Computed values

| Formula | Space group | Method | Energy of formation [eV per atom] |
|---|---|---|---|
| Al2GaScN4 | Cmmm, No. 65 | PET-OMAD-S (machine-learned potential) | -1.17 |